According to r2SCAN, the (111) surface of VFeSb (F-43m) (ending in Sb over Fe and, on the other side, ending in V over Fe) has a surface energy averaged over both terminations of 1.58 J m-2 and a mean surface stress (f$_{xx}$ + f$_{yy}$)/2 (tension positive) of -0.7 N/m. According to r2SCAN, the Y$_{3}$Ru$_{4}$Al$_{12}$(10$\bar{1}$1) surface (P6$_{3}$/mmc) (top layer 4 Al, then 2 Al and, on the other side, top layer Al, then Al and 2 Y) has a surface energy averaged over both terminations of 1.87 J m-2 and a mean surface stress (f$_{xx}$ + f$_{yy}$)/2 (tension positive) of 1.7 N/m.